First-principles data

| compound | space group | system | functional | result |
|---|---|---|---|---|
| IrTa | No. 51 | Nb_Ta (site 2 of 2), 16.7% Nb-doped | DFT-HSE06 | electronic density of states near the Fermi level (within about 0.4 eV) 0.563 states/eV per atom |
| 6H-SZn | No. 186 | As_Zn (site 2 of 3), on 1 of 24 sublattice sites | SevenNet-0 (machine-learned potential) | ΔE_sub 2.8 eV |